First-principles data

compound	case	theory	remark	mean high-frequency relative permittivity
tetragonal (P42/nmc) ZrO2 with La on 6.25% of the cation sites and compensating vacancies on 1.56% of the O sites	clamped to the polar phase's (111) plane at 0% biaxial strain, in its own lowest orientation, one quasi-random Zr30La2O63 cell	DFT (PBEsol)	not checked against measurements	5.50
tetragonal (P42/nmc) HfO2 with Si on 3.12% of the cation sites and uncompensated vacancies on 3.12% of the O sites	stress-free, one quasi-random Hf31SiO62 cell	r2SCAN meta-GGA	not checked against measurements; the tetragonal cell is distorted, and is tetragonal only on average; the cell is held, and may deform if free; the atoms moved further after the cell was relaxed, which leaves some stress	4.97
lanthanum-doped tetragonal Hf0.5Zr0.5O2 (space group P42/nmc) with La on 6.25% of its cation sites and compensating vacancies on 1.56% of its O sites	clamped to the polar phase's (001) plane at -3% biaxial strain, in its own lowest orientation, one quasi-random Hf15Zr15La2O63 cell	r2SCAN+rVV10	not checked against measurements; the tetragonal cell is distorted, and is tetragonal only on average	4.87
silicon-substituted tetragonal ZrO2 (P42/nmc) with a cation doping level of 12.5% and sequential dopant filling of adjacent cation layers parallel to (100) of the ferroelectric phase	stress-free, Zr28Si4O64 cell	r2SCAN+rVV10	not checked against measurements; the tetragonal cell is distorted, and is tetragonal only on average	4.84
ZrO2 in the tetragonal P42/nmc phase with 9.38% germanium substitution on the cation sublattice	stress-free, one quasi-random Zr29Ge3O64 cell	r2SCAN+rVV10	not checked against measurements; the cell is held, and may deform if free	5.01
La:ZrO2 (polar Pca2_1, 12.5% cation substitution, dopants clustered on adjacent sites, compensating vacancies on 3.12% of O sites)	stress-free, Zr28La4O62 cell	r2SCAN+rVV10	not checked against measurements; the polar phase is strongly distorted	4.94
monoclinic (P21/c) HfO2 with V on 6.25% of the cation sites and N on 3.12% of the anion sites	stress-free, one quasi-random Hf30V2O62N2 cell	r2SCAN meta-GGA	not checked against measurements	4.75
tetragonal (P42/nmc) HfO2 with Gd on 3.12% of the cation sites and F on 1.56% of the anion sites	stress-free, one quasi-random Hf31GdO63F cell	DFT-LDA	not checked against measurements; the cell is held, and may deform if free	5.17
antimony-doped tetragonal ZrO2 (space group P42/nmc) with Sb on 12.5% of its cation sites and compensating vacancies on 3.12% of its O sites	stress-free, one quasi-random Zr28Sb4O62 cell	r2SCAN+rVV10	not checked against measurements; the tetragonal cell is distorted, and is tetragonal only on average	5.27
Al:HfO2 (polar Pca2_1, 12.5% cation substitution, dopants clustered on adjacent sites, compensating vacancies on 3.12% of O sites)	stress-free, Hf28Al4O62 cell	r2SCAN meta-GGA	not checked against measurements	4.48
tetragonal (P42/nmc) HfO2 with Y on 6.25% of the cation sites and compensating vacancies on 1.56% of the O sites	clamped to the polar phase's (111) plane at -2% biaxial strain, in its own lowest orientation, one quasi-random Hf30Y2O63 cell	r2SCAN+rVV10	not checked against measurements; the tetragonal cell is distorted, and is tetragonal only on average	4.64
zinc-doped tetragonal ZrO2 (space group P42/nmc) with Zn on 9.38% of its cation sites and compensating vacancies on 4.69% of its O sites	stress-free, one quasi-random Zr29Zn3O61 cell	DFT-LDA	not checked against measurements; the tetragonal cell is distorted, and is tetragonal only on average	5.37
P42/nmc-phase Hf0.5Zr0.5O2 with 3.12% Ge cation substitution and uncompensated vacancies on 3.12% of the O sites	stress-free, one quasi-random Zr16Hf15GeO62 cell	DFT (PBEsol)	not checked against measurements	5.82
polar orthorhombic (Pca21) HfO2 with Ti on 6.25% of the cation sites	stress-free, one quasi-random Hf30Ti2O64 cell	r2SCAN meta-GGA	not checked against measurements	4.84
P21/c monoclinic ZrO2 with cation-site Al (3.12%) and anion-site F (1.56%)	stress-free, one quasi-random Zr31AlO63F cell	r2SCAN meta-GGA	not checked against measurements	4.77
yttrium-doped tetragonal ZrO2 (space group P42/nmc) with Y on 6.25% of its cation sites and compensating vacancies on 1.56% of its O sites	clamped to the polar phase's (001) plane at -1% biaxial strain, in its own lowest orientation, one quasi-random Zr30Y2O63 cell	DFT (PBEsol)	not checked against measurements	5.48
tetragonal (P42/nmc) HfO2 with Te on 3.12% of the cation sites	stress-free, one quasi-random Hf31TeO64 cell	DFT-LDA	not checked against measurements; the cell is held, and may deform if free	5.34
tetragonal (P42/nmc) ZrO2 with Y on 6.25% of the cation sites and F on 3.12% of the anion sites	stress-free, one quasi-random Zr30Y2O62F2 cell	HSE06 hybrid DFT	not checked against measurements	4.61
polar orthorhombic (Pca21) HfO2 with Pr on 6.25% of the cation sites and compensating vacancies on 1.56% of the O sites	stress-free, one quasi-random Hf30Pr2O63 cell	r2SCAN meta-GGA	not checked against measurements	4.68
strontium-doped tetragonal ZrO2 (space group P42/nmc) with Sr on 3.12% of its cation sites and compensating vacancies on 1.56% of its O sites	clamped to the polar phase's (111) plane at -1% biaxial strain, in its own lowest orientation, one quasi-random Zr31SrO63 cell	DFT-LDA	not checked against measurements	5.52
monoclinic (P21/c) ZrO2 with Al on 12.5% of the cation sites and compensating vacancies on 3.12% of the O sites	stress-free, one quasi-random Zr28Al4O62 cell	r2SCAN meta-GGA	not checked against measurements	4.64
polar orthorhombic (Pca21) HfO2 with Si on 6.25% of the cation sites and Ce on 6.25% of the cation sites	stress-free, one quasi-random Hf28Si2Ce2O64 cell	DFT-LDA	not checked against measurements	5.23
polar orthorhombic (Pca21) Hf0.5Zr0.5O2 with Ga on 18.8% of the cation sites and compensating vacancies on 4.69% of the O sites	stress-free, one quasi-random Hf13Zr13Ga6O61 cell	HSE06 hybrid DFT	not checked against measurements	4.35
tetragonal (P42/nmc) ZrO2 with Al on 12.5% of the cation sites and compensating vacancies on 3.12% of the O sites, with the dopants filling adjacent cation planes in turn, normal to the polar phase's a axis	stress-free, Zr28Al4O62 cell	DFT-LDA	not checked against measurements	5.26
P42/nmc ZrO2 containing 3.12 cation% Al, 3.12 cation% Ga and compensating vacancies on 1.56% of O sites	stress-free, one quasi-random Zr30AlGaO63 cell	DFT (PBEsol)	not checked against measurements	5.46
P42/nmc HfO2 containing 3.12 cation% Al, 3.12 cation% Gd and compensating vacancies on 1.56% of O sites	stress-free, one quasi-random Hf30AlGdO63 cell	HSE06 hybrid DFT	not checked against measurements; the tetragonal cell is distorted, and is tetragonal only on average	4.32
erbium-doped tetragonal ZrO2 (space group P42/nmc) with Er on 18.8% of its cation sites and compensating vacancies on 4.69% of its O sites	stress-free, one quasi-random Zr26Er6O61 cell	r2SCAN meta-GGA	not checked against measurements; the tetragonal cell is distorted, and is tetragonal only on average; nearer to cubic than to tetragonal	4.85
lutetium-doped tetragonal HfO2 (space group P42/nmc) with Lu on 6.25% of its cation sites and compensating vacancies on 1.56% of its O sites	stress-free, one quasi-random Hf30Lu2O63 cell	HSE06 hybrid DFT	not checked against measurements	4.42
gallium-doped tetragonal ZrO2 (space group P42/nmc) with Ga on 12.5% of its cation sites and compensating vacancies on 3.12% of its O sites	clamped to the polar phase's (111) plane at +2% biaxial strain, in its own lowest orientation, one quasi-random Zr28Ga4O62 cell	DFT (PBEsol)	not checked against measurements; the tetragonal cell is distorted, and is tetragonal only on average	5.32
m-phase Hf0.5Zr0.5O2 (P21/c) with a titanium content of 6.25% of all cations	stress-free, one quasi-random Hf15Zr15Ti2O64 cell	DFT (PBEsol)	not checked against measurements	5.26
erbium-doped tetragonal ZrO2 (space group P42/nmc) with Er on 12.5% of its cation sites and compensating vacancies on 3.12% of its O sites	stress-free, one quasi-random Zr28Er4O62 cell	r2SCAN+rVV10	not checked against measurements	4.96
chromium-doped tetragonal HfO2 (space group P42/nmc) with Cr on 18.8% of its cation sites and compensating vacancies on 4.69% of its O sites	stress-free, one quasi-random Hf26Cr6O61 cell	r2SCAN+rVV10	not checked against measurements; the tetragonal cell is distorted, and is tetragonal only on average	4.90